Crystal; Symmetry; System; Functional; Remark; Result
Cu2GaMnSe4; I-4, no. 82; +1% strain along [001], no Poisson relaxation; PBEsol; -; "density of states within about 0.2 eV of the Fermi energy 0.316 states/eV per atom; spin polarisation of the electronic states near the Fermi level 99.85 %; largest local magnetic moment (spin contribution) 3.835 Bohr magnetons; energy difference ΔE with respect to the unstrained lattice 0.505 meV/atom; uniaxial stress (tension positive) 0.881 GPa"
CuGaSn; I4mm; -; WC; -; "density of states within about 0.2 eV of the Fermi energy 0.396 states/eV per atom; mean Fermi velocity ⟨v_F⟩ 11.30 10⁵ m/s"
Mn2CO; P-6m2; -; PBEsol+U; doubtful; "density of states within about 0.2 eV of the Fermi energy 0.127 states/eV per atom; spin polarisation of the electronic states near the Fermi level 100 %"
CoI2; P4/mmm, no. 123; -; LDA; not the ground state; "density of states within about 0.2 eV of the Fermi energy 1.896 states/eV per atom; mean Fermi velocity ⟨v_F⟩ 2.307 10⁵ m/s; spin polarisation of the electronic states near the Fermi level -80.21 %; largest local magnetic moment (spin contribution) 1.740 Bohr magnetons"
CuTi; P-6m2, no. 187; 10 GPa; SCAN; -; "density of states within about 0.2 eV of the Fermi energy 0.907 states/eV per atom; mean Fermi velocity ⟨v_F⟩ 3.369 10⁵ m/s"
AsGaInN; P3m1, no. 156; -; r2SCAN; -; density of states within about 0.2 eV of the Fermi energy 0.086 states/eV per atom
Ti4InAlO2; P-6m2; +1.6% biaxial strain in the (10-10) plane; PBEsol+U; -; density of states within about 0.2 eV of the Fermi energy 0.677 states/eV per atom
As2CuY; P4/nmm, no. 129; -; PBE; -; density of states within about 0.2 eV of the Fermi energy 0.257 states/eV per atom
ZrGa2; Fddd; on the lattice of ZrSn2; rSCAN; -; density of states within about 0.2 eV of the Fermi energy 1.028 states/eV per atom
C2HfTi; R-3m, no. 166; -0.75% equibiaxial strain in (0001); r2SCAN; -; "density of states within about 0.2 eV of the Fermi energy 0.126 states/eV per atom; energy difference ΔE with respect to the unstrained lattice 2.331 meV/atom; avg. in-plane stress (+ = tension) -4.351 GPa"
GaGe2InTe5; P3m1, no. 156; -; r2SCAN; -; density of states within about 0.2 eV of the Fermi energy 0.290 states/eV per atom
rhombohedral Sb; -; -1% equibiaxial strain in (0001); r²SCAN+D4; doubtful: the k-mesh, or the interpolation on it, may be too coarse; density of states within about 0.2 eV of the Fermi energy 0.087 states/eV per atom
GeHf; P-3m1, no. 164; -; SCAN; -; "density of states within about 0.2 eV of the Fermi energy 0.570 states/eV per atom; mean Fermi velocity ⟨v_F⟩ 4.525 10⁵ m/s"
WN; P63mc; -1.2% biaxial strain in the (0001) plane; LDA; -; "density of states within about 0.2 eV of the Fermi energy 0.650 states/eV per atom; mean Fermi velocity ⟨v_F⟩ 4.142 10⁵ m/s"
tistarite (O3Ti2); -; -1% uniaxial deformation along [11-20]; PBE; doubtful; density of states within about 0.2 eV of the Fermi energy 0.431 states/eV per atom
CdZn; P-6m2; -; PBE; -; "density of states within about 0.2 eV of the Fermi energy 0.274 states/eV per atom; mean Fermi velocity ⟨v_F⟩ 12.27 10⁵ m/s; G_Hill 10.28 GPa; Young's modulus E in the Hill approximation 28.78 GPa; elastic stiffness coefficient c11 83.37 GPa; elastic stiffness coefficient c12 53.07 GPa"
MoReS4; Pm, no. 6; -; LDA; -; density of states within about 0.2 eV of the Fermi energy 0.428 states/eV per atom
AuBiTe2; P3m1, no. 156; -; PBE; -; "density of states within about 0.2 eV of the Fermi energy 0.288 states/eV per atom; mean Fermi velocity ⟨v_F⟩ 4.222 10⁵ m/s"
delta′-NbN; P63/mmc; +0.8% biaxial strain in the (0001) plane; PBE; -; "density of states within about 0.2 eV of the Fermi energy 0.214 states/eV per atom; mean Fermi velocity ⟨v_F⟩ 4.576 10⁵ m/s; energy difference ΔE with respect to the unstrained lattice 2.933 meV/atom; avg. in-plane stress (+ = tension) 5.509 GPa"
Cd3Pt3Sn2; Pmm2, no. 25; -; rSCAN; -; density of states within about 0.2 eV of the Fermi energy 0.348 states/eV per atom
InTi; Pm-3m, no. 221; -; r2SCAN; -; "density of states within about 0.2 eV of the Fermi energy 0.912 states/eV per atom; mean Fermi velocity ⟨v_F⟩ 2.960 10⁵ m/s; spin polarisation of the electronic states near the Fermi level 43.39 %; largest local magnetic moment (spin contribution) 0.817 Bohr magnetons; relative energy E_rel vs. the CuPt-type polymorph -36.50 meV/atom"
L12 NbRu3; -; -; PBE; -; "density of states within about 0.2 eV of the Fermi energy 1.164 states/eV per atom; mean Fermi velocity ⟨v_F⟩ 4.618 10⁵ m/s; G_Hill 129.3 GPa; Young's modulus E in the Hill approximation 334.3 GPa; elastic stiffness coefficient c11 385.3 GPa; elastic stiffness coefficient c12 210.3 GPa"
MnNiP; P-62m, no. 189; -; PBE; -; "density of states within about 0.2 eV of the Fermi energy 0.635 states/eV per atom; spin polarisation of the electronic states near the Fermi level -55.21 %; largest local magnetic moment (spin contribution) 2.319 Bohr magnetons"
C2SiTa; P3m1, no. 156; -; PBEsol; -; density of states within about 0.2 eV of the Fermi energy 0.209 states/eV per atom